DFT results

r²SCAN with HSE06 band edges gives VSn2 on Ge(001) (remark: this method failed its lab check) an electron Schottky barrier of 0.69 eV and a hole Schottky barrier of -0.03 eV. r²SCAN+rVV10 with HSE06 band edges predicts that monolayer MoSi2N4 on Au(110) (remark: this method failed a lab check: a barrier's change between two contacts, against spectra) has an electron Schottky barrier of 0.695 eV and a hole Schottky barrier of 1.682 eV. r²SCAN+rVV10 with HSE06 band edges predicts that the interface between tin(100) and Sr-terminated orthorhombic perovskite-type strontium zirconate (101) has an electron Schottky barrier of 1.53 eV. r²SCAN+rVV10 with HSE06 band edges gives a Ti₃Ge(110) (I-4)/cadmium selenide (11-20) (P6₃mc) stack (remark: this method failed a lab check: a barrier's change between two metals on one substrate) an electron Schottky barrier of -0.23 eV and a hole Schottky barrier of 1.69 eV. r²SCAN+rVV10 with HSE06 band edges gives a niobium diboride (0001) (P6/mmm)/SrZn₂P₂(0001) (P-3m1) stack (remark: this method failed a lab check: a barrier's change between two metals on one substrate) an electron Schottky barrier of 0.55 eV and a hole Schottky barrier of 0.90 eV. r²SCAN with HSE06 band edges predicts that β-Ga₂O₃(001) contacted by YPt₃ (remark: this method failed its lab check) has an electron Schottky barrier of 0.08 eV and a hole Schottky barrier of 4.10 eV. r²SCAN with HSE06 band edges predicts that TaB2 on 4H-SiC(0001) (remark: this method failed its lab check) has an electron Schottky barrier of 0.03 eV and a hole Schottky barrier of 3.10 eV. r²SCAN with HSE06 band edges gives aluminum antimonide (001) contacted by platinum (remark: this method failed a lab check: a barrier's change between two contacts on one III–V crystal; this method failed a lab check: a barrier's change between two nitrides or other such compounds on Si or Ge) an electron Schottky barrier of 1.26 eV and a hole Schottky barrier of 0.31 eV. As measured, Pt on AlSb has a Schottky barrier for holes of 0.58 eV (p-type). r²SCAN with HSE06 band edges gives silicon(110) contacted by cobalt disilicide, with segregated B (remark: this method failed its lab check) an electron Schottky barrier of 0.93 eV and a hole Schottky barrier of 0.18 eV. r²SCAN with HSE06 band edges predicts that AlGaN₂(0001) contacted by dimolybdenum boride (remark: this method failed its lab check) has an electron Schottky barrier of 1.28 eV and a hole Schottky barrier of 2.90 eV. r²SCAN+rVV10 with HSE06 band edges gives the interface between tin(100) and M′-fergusonite-type yttrium tantalate (010) an electron Schottky barrier of 1.20 eV. r²SCAN with HSE06 band edges predicts that gallium phosphide (001) contacted by vanadium aluminum carbide (remark: this method failed its lab check) has an electron Schottky barrier of 1.11 eV and a hole Schottky barrier of 1.12 eV. r²SCAN+rVV10 with HSE06 band edges predicts that a hafnium tritelluride (001) (P2₁/m)/AlInN₂(100) (Pmc2₁) [wurtzite (11-20)] stack (remark: this method failed a lab check: a barrier's change between two metals on one substrate) has an electron Schottky barrier of 1.72 eV and a hole Schottky barrier of 0.79 eV. r²SCAN+rVV10 with HSE06 band edges gives Ir(111) on Ta2O5(110) (B-type pentoxide structure) an electron Schottky barrier of 2.17 eV. r²SCAN+rVV10 with HSE06 band edges gives a ZrIr₃(111) (Pm-3m)/SiC₂N₄(111) (Pn-3m) stack (remark: this method failed a lab check: a barrier's change between two metals on one substrate) an electron Schottky barrier of 2.73 eV and a hole Schottky barrier of 2.84 eV. r²SCAN with HSE06 band edges predicts that AlGaN₂(0001) contacted by osmium (remark: this method failed its lab check) has an electron Schottky barrier of 2.59 eV and a hole Schottky barrier of 1.59 eV. r²SCAN+rVV10 with HSE06 band edges predicts that the interface between iridium(001) and olivine-type beryllium aluminate (100) has an electron Schottky barrier of 5.26 eV. r²SCAN with HSE06 band edges predicts that TaSi2 on Ge(110) has an electron Schottky barrier of 0.68 eV and a hole Schottky barrier of -0.03 eV. r²SCAN+rVV10 with HSE06 band edges gives a Hf₃Al₃C₅(0001) (P6₃/mmc)/rubidium manganese fluoride (111) (Pm-3m) stack (remark: this method failed a lab check: a barrier's change between two metals on one substrate) an electron Schottky barrier of 2.75 eV and a hole Schottky barrier of 2.74 eV. r²SCAN+rVV10 with HSE06 band edges predicts that a PtSb(10-10) (P6₃/mmc)/strontium titanate (100) (Pm-3m) stack (remark: this method failed a lab check: a barrier's change between two metals on one substrate) has an electron Schottky barrier of 0.31 eV and a hole Schottky barrier of 3.02 eV. r²SCAN with HSE06 band edges predicts that AlGaN₂(000-1) contacted by Ti₅Ge₃ (remark: this method failed its lab check) has an electron Schottky barrier of 1.71 eV and a hole Schottky barrier of 2.47 eV. r²SCAN with HSE06 band edges gives PtSn2 on O-terminated diamond(111) (remark: this method failed its lab check) an electron Schottky barrier of 4.12 eV and a hole Schottky barrier of 1.18 eV. r²SCAN+rVV10 with HSE06 band edges gives an iron rhodium (100) (Pm-3m)/calcium peroxide (001) (I4/mmm) stack (remark: this method failed a lab check: a barrier's change between two metals on one substrate) an electron Schottky barrier of 3.99 eV and a hole Schottky barrier of 1.12 eV. r²SCAN+rVV10 with HSE06 band edges predicts that a thorium(111) (Fm-3m)/cuprous oxide (111) (Pn-3m) stack (remark: this method failed a lab check: a barrier's change between two metals on one substrate) has an electron Schottky barrier of 0.61 eV and a hole Schottky barrier of 1.34 eV. r²SCAN with HSE06 band edges predicts that Gd on 6H-SiC(000-1) (remark: this method failed its lab check; 4f levels left out) has an electron Schottky barrier of 1.99 eV and a hole Schottky barrier of 0.92 eV. r²SCAN with HSE06 band edges gives Ti2Cu3 on AlAs(110) (remark: this method failed its lab check) an electron Schottky barrier of 0.62 eV and a hole Schottky barrier of 1.38 eV. r²SCAN with HSE06 band edges gives 3C-SiC(110) contacted by YPt₂ (remark: this method failed its lab check) an electron Schottky barrier of 0.78 eV and a hole Schottky barrier of 1.44 eV. r²SCAN with HSE06 band edges predicts that silicon(110) contacted by lanthanum dicarbide (remark: this method failed its lab check) has an electron Schottky barrier of 0.50 eV and a hole Schottky barrier of 0.62 eV. r²SCAN with hybrid band edges gives a 1L molybdenum ditelluride channel with a Si₀.₈Ti₀.₂O₂ dielectric (remark: a learned potential made the glass; this method failed its lab check) a conduction band step from MoTe₂ to Si₀.₈Ti₀.₂O₂ of 1.187 eV and a valence band step from Si₀.₈Ti₀.₂O₂ to MoTe₂ of 5.197 eV. r²SCAN with HSE06 band edges gives 6H-SiC(0001) contacted by Pt₃Ga (remark: this method failed its lab check) an electron Schottky barrier of 1.74 eV and a hole Schottky barrier of 1.17 eV. r²SCAN+rVV10 with HSE06 band edges gives monolayer HfSe2 on Pt(110) (remark: this method failed a lab check: a barrier's change between two contacts, against spectra) an electron Schottky barrier of 0.425 eV and a hole Schottky barrier of 0.711 eV. r²SCAN+rVV10 with HSE06 band edges predicts that the interface between molybdenum(110) and wurtzite-type beryllium oxide (11−20) has an electron Schottky barrier of 4.96 eV.